First-principles data

## ordered ScNbSn0.25Ge0.75 in I4mm
r2SCAN results
remark: doubtful: the cell and its end members may not have kept one structure
ΔE_mix vs. P4/nmm ScNbGe and P4/nmm ScNbSn: 16.91 meV per atom